DFT results

According to r²SCAN+SOC, Bi substituting for Sn in Pd5Sn2 in C2/c (1 in 8) (remark: doubtful: it includes the strain energy of another functional's geometry) has a substitution energy of 1.07 eV.